DFT results

1. pristine bixbyite Y2O3(111) surface, ligand transfer O* + MoF6 → O-MoF5* + F*, which hands F to a top Y atom (originally bonded to 5 O), 1.94 nm² cell: r2SCAN+rVV10 (remark: not checked against measurements; a higher saddle may lie on the way; its electronic state is in doubt; the barrier may be largely the molecule's release from another site) reverse reaction barrier 0.54 eV
2. diamond (100) surface, initially bare with (2×1) symmetric dimers, with 15.8 × 10¹⁴ Cl atoms/cm² adsorbed, 1.01 nm² cell: r2SCAN+rVV10 (remark: a rebuilt layer, which a real surface needn't reach; from a provisional projection; r2SCAN+rVV10's magnetism here may be an artefact) average Cl–C ICOHP of added Cl bonded to 1 C -8.53 eV, ICOBI bond index of the Cl–C bonds, averaged over added Cl with C coordination number 1 0.98
3. 4H-silicon carbide, C antisite on the Si site complexed with a substitutional Mg impurity at the Si site, on the quasi-cubic site of Si and the quasi-cubic site of Si, net spin 1 μB at charge -1 and 0 μB at charge -2: r2SCAN + one-dimensional multiphonon theory with HSE06 coupling (remark: other routes probably dominate; such values missed their lab check badly, and real capture can be far faster) σ_n(T = 300 K) for direct multiphonon capture of an electron at a defect of charge -1 3.8e-21 cm²
4. zincblende gallium arsenide (space group F-43m), substitutional Sb impurity at the Ga site, net spin 1 μB at charge +1 and 0 μB at charge 0: DD-r2SCAN ΔQ in the one-dimensional configuration coordinate diagram (+1/0) 2.85 amu^½ Å, max. atomic displacement, +1/0 0.12 angstrom
5. substrate-free Hf0.5Zr0.5O2 film 6 cation layers thick, cut parallel to the (-111) plane of the monoclinic P21/c crystal, Hf and Zr in alternate planes, bare, doped with 2 Sm for Hf and 1 O vacancy per 44 Å² cell, dopants in the second cation layer: r2SCAN+rVV10 (remark: not checked against measurements; includes a move of the O vacancy to the surface; the k-mesh can miss a band edge; 4f levels left out) ionization potential (IP) at the face nearest the dopants 6.56 eV, ionisation potential of the surface furthest from the dopants 6.81 eV, dopant-side electron affinity 2.50 eV, E_vac − E_CBM at the far surface 2.76 eV, theoretical bandgap energy (counting any surface states) 4.1 eV
6. amorphous Ga-Zn-O with Ga:Zn = 1:1, Zn atom (bonded to 3 O; to 4 O without the defect; 2.93 Å from the defect) at an O vacancy (charge +2; the missing O was bonded to 1 Ga and 2 Zn; nearest metals Ga at 2.3 Å, Zn at 2.4 Å, Zn at 2.9 Å, Ga at 2.9 Å and Ga at 3.1 Å): HSE06 on r2SCAN geometries (remark: such values missed their lab check; a learned potential made the glass) ⁶⁷Zn NQCC (C_Q) 50.2 MHz
7. amorphous In-Ga-O with In:Ga = 1:1, In atom (bonded to 5 O at 2.04 to 2.29 Å), defect-free, quenched sample 5: r2SCAN meta-GGA (remark: such values missed their lab check, which had only other elements; a learned potential made the glass) ¹¹⁵In NMR quadrupolar coupling parameter C_Q 198 MHz, EFG tensor asymmetry 0.69
8. amorphous In2O3, O atom (bonded to 3 In at 2.03 to 2.24 Å), defect-free, quenched sample 6: r2SCAN meta-GGA (remark: such values missed their lab check; a learned potential made the glass) C_Q (e²qQ/h) of ¹⁷O -5.07 MHz, EFG tensor asymmetry 0.78
9. corundum (aluminum oxide), substitutional Mo impurity at the Al site, net spin 1 μB at charge +2 and 2 μB at charge +1: r2SCAN meta-GGA (remark: such energies were too low in their lab check) vertical transition energy for radiative electron capture, initial charge state +2 4.37 eV, vertical defect-to-conduction-band transition energy, initial charge +1 6.59 eV, classical (Franck-Condon) emission energy for radiative hole capture at charge +1 0.57 eV, vertical absorption energy for exciting a valence band electron to the defect at charge +2 2.78 eV
10. Cu3Pd(111) slab (space group Pm-3m), L12 structure, 17.0 Å slab, relaxed in the 1×1 cell, cut between atomic planes 2.12 Å apart, with Cu and Pd outermost on both sides, for the Cu atom 0.07 Å below the outermost atom: r2SCAN meta-GGA vertical shift from the bulk lattice site (positive towards the vacuum) -0.04 angstrom, in-plane shift Δr_∥ from the bulk lattice site 0.03 angstrom, partial charge from Bader analysis 0.09 e, closest Cu–Cu separation 2.548 angstrom
11. magnesium oxide (space group Fm-3m), substitutional Li impurity at the Mg site complexed with H at an interstitial site, charge 0, Cs symmetry: RPBE at r2SCAN's lattice H–O bond length at the defect 0.983 angstrom, H···O distance from the defect H atom to the nearest acceptor it points toward 1.976 angstrom, Li–H bond length at the defect 1.721 angstrom
12. bare Ta(110) surface, C atom (in C2H6N; bonded to 3 H and N; one of 2 alike) of the adsorbed product of the step Hf(NMe2)4 → Hf(NMe2)3* + NMe2*, coverage 0.81 per nm²: r2SCAN on r2SCAN+rVV10 geometries (remark: the product may have lower forms) Bader charge on C in the ground state 0.34 e, Bader charge of C with the core hole (hole charge included) -0.79 e, adsorbate Bader electron gain in the core-hole state (overstates charge transfer) 0.57, highest minus lowest initial-state C 1s core-level shift (CLS) among like atoms 0.20 eV
13. amorphous In-Ga-Zn oxide (In:Ga:Zn = 3:2:1), O atom (bonded to 2 In and 2 Ga; 2.79 Å from the defect) at interstitial H (charge +1; as a hydroxyl; nearest metals Ga at 2.4 Å, In at 2.6 Å, Ga at 2.7 Å, Ga at 2.7 Å and In at 3.2 Å): r2SCAN meta-GGA (remark: not checked against measurements; a learned potential made the glass; without the cell's charged background, about 0.2 eV higher per unit of positive charge; with the core hole its sign may differ) O 1s binding energy shift in the initial-state approximation, relative to the O mean in the pristine film 0.40 eV, ΔE_B(O 1s, initial state) with respect to the same site in the defect-free cell 0.06 eV
14. amorphous InGaZnO_x (In/Ga/Zn molar ratio 1/2/1), O atom (bonded to 1 Ga and 2 Zn; 2.89 Å from the defect) at an O vacancy (charge 0; the missing O was bonded to 1 In and 2 Ga; nearest metals Ga at 1.5 Å, Ga at 1.8 Å, In at 2.9 Å, In at 2.9 Å and Zn at 3.2 Å): r2SCAN meta-GGA (remark: not checked against measurements; a learned potential made the glass; with the core hole its sign may differ) O 1s binding energy shift in the initial-state approximation, relative to the O mean in the pristine film -0.23 eV, ΔE_B(O 1s, initial state) with respect to the same site in the defect-free cell 0.01 eV
15. Cr→Al substitution (Cr in place of Al) at the Σ3 (111)[1-10] symmetric tilt GB in CsCl-structure RuAl, substituting on the most compressed Al site, one solute atom per 0.62 nm²: r2SCAN meta-GGA (remark: not checked against measurements) solute segregation energy, referenced to a substitutional site in bulk RuAl (negative values favour segregation) 0.05 eV
16. amorphous InGaZnO_x (In/Ga/Zn molar ratio 4/1/1), O atom (bonded to 3 In and 1 Ga; 2.97 Å from the defect) at interstitial H (charge +1; as a hydroxyl; nearest metals Ga at 2.3 Å, Ga at 2.6 Å, In at 2.7 Å, Zn at 3.2 Å and In at 3.2 Å): r2SCAN meta-GGA (remark: not checked against measurements; a learned potential made the glass; without the cell's charged background, about 0.2 eV higher per unit of positive charge; with the core hole its sign may differ) O 1s binding energy shift in the initial-state approximation, relative to the O mean in the pristine film -0.27 eV, ΔE_B(O 1s, initial state) with respect to the same site in the defect-free cell 0.07 eV
17. GaMe3 adsorbed on hydroxylated monoclinic ZrO2(-111), with 2.3 terminal OH, 2.3 bridging OH and 2.3 H2O per nm², coverage 0.75 per nm², intact: rev-vdW-DF2//r2SCAN+rVV10 (remark: not checked against measurements; a bond of the surface opens) adsorption energy E_ads (negative = exothermic) -0.82 eV
18. aqueous Ge-Si scission with the HF/H3O⁺ pair as the etchant (Ge(OH)3-SiH3 cluster for SiGe), 3 further explicit waters, etchant at 1 mol/L, its parts already together, associative path: LC-ωPBE-D3(BJ)/SMD//B3LYP-D4 (remark: this method missed its lab check) Gibbs free energy of the reactant complex relative to the separated reactants at 25 °C 15.7 kJ/mol, ΔG(separated reactants → TS1) for Ge-F formation with 2 H transfers at 25 °C 37.1 kJ/mol, G(adduct intermediate) − G(separated reactants) at 25 °C 17.7 kJ/mol, G_rel of the second TS (Ge–Si bond rupture with 3 H transfers, 25 °C, isolated reactants = 0) 207.2 kJ/mol, G(product complex) − G(separated reactants) at 25 °C 5.7 kJ/mol
19. third transition state in the aqueous cleavage of the Sn-O bond of Sn(OH)2F-OSn(OH)3 (a cluster model of SnO2) by H2O2, with the O-O bond of H2O2 kept intact, 3 further explicit waters, etchant at 1 mol/L, a path on which the metal first binds the new group; at this point: Sn-O breaks and H transfer: ωB97M-V/SMD//B3LYP-D4 WBI of the Sn–O bond to the leaving group 0.03, net atomic charge of the tin centre from intrinsic atomic orbitals 1.99 e, IAO charge on the leaving O -0.88 e
20. reaction 1/2 [Cu(Me-amd)]2(g) + Al(CH3)3(g) → Cu(s) + Al(Me-amd)(CH3)2(g) + CH3(g), Me-amd: N,N'-dimethylacetamidinate: optB88-vdW//rev-vdW-DF2 (remark: this method missed its lab check, putting depositions too far uphill) E_elec(products) − E_elec(reactants) -0.23 eV, Gibbs free energy change at 200 °C for gaseous reactants and products each at 1 bar -0.68 eV, Gibbs free energy change at 300 °C for gaseous reactants and products each at 1 bar -0.76 eV, Gibbs free energy change at 400 °C for gaseous reactants and products each at 1 bar -0.84 eV
21. amorphous SiC:H with a hydrogen content of 42 at.% (simulation cell Si40C44H60), reaction Si-C + HBr → Si-Br + H-C of one molecule with one Si-C bond, at one 1.89 Å bond picked for a low product, with the attacked Si bonded to 4 C, and the leaving C to 1 H and 3 Si at angles of 84°, 113° and 116° to the bond: PBE0-D3(BJ) on r2SCAN+rVV10 geometries (remark: the glass is a bond-switching model) theoretical Γ-point band gap of the cell before the molecule is introduced 4.57 eV, theoretical Γ-point electronic gap of the cell in the initial state (molecule in place, not yet reacted) 4.55 eV, theoretical band gap E_g at Γ for the transition structure 4.51 eV, theoretical Γ–Γ gap of the periodic cell in the product configuration 4.62 eV
22. aqueous reaction with reactants HF and Si(NH2)3(NHSiF3) and products SiF4 and Si(NH2)4, undissociated molecules at 1 mol/L in pure water, no explicit solvent: r2SCAN-D4/SMD//B3LYP-D4 (remark: checked against only a few measurements; the continuum hydrates HF too weakly) ΔG at 25 °C -36.3 kJ/mol
23. wurtzite gallium nitride, missing Ga atom complexed with F at an interstitial site, net spin 0 μB at charge -2 and 1 μB at charge -3: HSE06 hybrid DFT (remark: a lower electronic state was found; one charge is never the lowest (negative U); such values missed their lab check) E(q = -2, R_eq of q = -3) − E(q = -2, R_eq of q = -2) 2.45 eV
24. P vacancy point defect near the junction of GaAs(001) and In0.5Ga0.5P lattice-coherent with it in the plane, 0.7 Å into the In0.5Ga0.5P from interface 1, at a site bonded to 3 Ga + 1 In: TASK (remark: one site in one model; not converged with the cell's size; the same calculation in HSE06 missed its lab check) effective U for charge state 0 0.14 eV, effective U for charge state -1 0.54 eV